At the r²SCAN level, Ti₃Ni intermetallic (No. 194) (remark: doubtful: it includes the strain energy of another functional's geometry) shows a mixing energy relative to Ti and Ni in the P63/mmc structure of -78.03 meV atom⁻¹.